Computed values

Compound, Space group, System, Functional, Remark, Result
α-cristobalite SiO2(101) surface with 4.9 single silanol groups per nm², -, "surface O atom (bonded to Si, and to Al of the adsorbate; level with the adsorbate-free surface's top heavy atom) beside reacted Al(NMe2)3 (turned into C6H19AlN3 (with H from the slab, on O)), adsorption density 0.61 nm⁻²", PBEsol ΔSCF on r2SCAN+rVV10 geometries, "its lab check passed, but had no case like this; other products may be lower", "EB(O 1s) (adsorbate-free surface E_vac = 0, calibrated to one experimental line) 536.77 eV; O 1s binding energy shift relative to the substrate peak -1.17 eV"
SiO2/4H-SiC (polar faces), -, Si atom (bonded to 3 O at 1.62 to 1.64 Å and 1 C at 1.87 Å; 3.2 Å from the defect's centre; 1.2 Å into the amorphous SiO2 from the interface at the C face (000-1) of 4H-SiC) at interstitial H (charge 0; spin moment 1 μB; 0.3 Å into the amorphous SiO2 from the interface at the C face (000-1) of 4H-SiC) in a stack, PBEsol ΔSCF on HSE06 geometries, atoms' shifts narrowly missed their lab check; one small model of the interface; the mean of any spin-split line; the frozen core made Si's shifts 12% too large in test molecules, XPS binding-energy shift of Si 2p from the same atom's defect-free value 0.03 eV
tetragonal Au2Ge2Sr, "I4/mmm, tetragonal", at the r2SCAN equilibrium geometry, LAK, -, "resistivity–mean free path product for transport along a, constant-λ approximation 16.9 ×10⁻¹⁶ Ω m²; (ρ₀λ)_c, constant mean free path 11.0 ×10⁻¹⁶ Ω m²; ρ0λ from the directionally averaged conductivity in the constant-mean-free-path approximation 14.3 ×10⁻¹⁶ Ω m²"
diamond cubic elemental silicon, -, "defect pair of substitutional nitrogen and substitutional platinum (NSi–PtSi), charge 0, spin 1/2, about C1 symmetry, nucleus: Si with 1 Pt at 2.34 Å and 3 Si at 2.35 to 2.40 Å, 2.34 Å from the atom with the most spin", r2SCAN on HSE06 geometries, this charge is never the stable one; the isotropic part lacks core polarization, ²⁹Si a_iso -38.5 MHz; axial spin-dipolar term b of the ²⁹Si A-tensor (A∥ = a_iso + 2b) -6.54 MHz
splitting of MoO2(OH)-OMoO2OH (model cluster for MoO3) at its Mo–O bond by the HF2⁻ anion together with the NH4⁺ cation in aqueous medium, -, "1 M pre-complexed etchant, +3 explicit H2O, new metal-ligand bond forms first", PBE0-D3(BJ)/SMD//B3LYP-D4, "this method missed its lab check; the metal has fewer neighbors than in many solids, so may react far more easily than its film; the metal may hold too few waters; ωB97M-V's barriers on metals are below measured ones; forms with a further bridge, which can be much lower, were left out", ΔG‡ at 25 °C (maximum rise in G from the reactants or any prior minimum) 24.2 kJ mol⁻¹; log10 of the Eyring rate constant per bond (s⁻¹) at 25 °C and 1 M preassociated etchant 8.6
Cu, Fm-3m, "C-S pair (interstitial C and S on Cu's site), 108-site supercell, 3.43 Å apart, sharing no host neighbours, C beside 6 Cu", PBEsol on rescaled r2SCAN geometries, not checked against measurements, binding energy of the complex (positive if association is favoured) 0.065 eV
free-standing (100) film of 6 cation layers cut from body-centred tetragonal (P42/mnm) AlN, -, "hkl relative to a 5.3 Å × 5.3 Å × 3.1 Å cell, unpassivated", r2SCAN+rVV10, not checked against measurements, surface energy γ (mean of both faces) 1.94 J/m²; energy relative to bulk wurtzite (P63mc) 400.7 meV per cation; energy of the crystal that it was cut from relative to the bulk wurtzite (P63mc) phase 71.5 meV per cation; magnitude of the vacuum potential step across the slab 0.00 eV
B-niobia, -, hydrogen at an interstitial site (H_i), r2SCAN meta-GGA, -, nearest-neighbor H-O distance (charge state +1) 0.97 Å; nearest-neighbor H-O distance (charge state 0) 0.98 Å
gaseous PO2I, -, name: iododioxophosphorus, ωB97X-D3(BJ), -, harmonic normal-mode frequency no. 1 of 6 counted from the lowest 226 1/cm; harmonic normal-mode frequency no. 2 of 6 counted from the lowest 288 1/cm; harmonic normal-mode frequency no. 3 of 6 counted from the lowest 364 1/cm; harmonic normal-mode frequency no. 4 of 6 counted from the lowest 514 1/cm; harmonic normal-mode frequency no. 5 of 6 counted from the lowest 1187 1/cm; harmonic normal-mode frequency no. 6 of 6 counted from the lowest 1493 1/cm
gaseous WBr2, -, name: tungsten dibromide, PBE0-D3(BJ)//ωB97X-D3(BJ), not checked against measurements, vertical IP 8.08 eV; AIE 7.86 eV; electron affinity (vertical) 1.64 eV
rhombohedral ordered PbZr0.5Ti0.5O3, "R3m, rhombohedral", "bismuth atom occupying a lead lattice site (BiPb), 3a site, CN = 9 (O), d_avg = 2.77 Å", r2SCAN meta-GGA, a lower state may be missing, no. of unpaired e⁻ (charge +3) 0.0; no. of unpaired e⁻ (charge +1) 0.0; no. of unpaired e⁻ (charge 0) 1; no. of unpaired e⁻ (charge -1) 0.0
amorphous gallium-zinc oxide (1:2 Ga:Zn), -, "H atom (of a hydroxyl; nearest O at 0.980 and 1.97 Å; its O has Zn at 1.97 Å (which has 4 O), Zn at 2.01 Å (5 O), Zn at 2.05 Å (4 O)) at interstitial H (charge +1; as a hydroxyl; nearest metals Zn at 2.3 Å, Zn at 2.4 Å, Ga at 2.5 Å, Zn at 2.5 Å and Zn at 2.6 Å)", r2SCAN meta-GGA, "such values missed their lab check, which had only other elements; a learned potential made the glass", ²H quadrupolar coupling constant (C_Q) 0.248 MHz; ηQ 0.05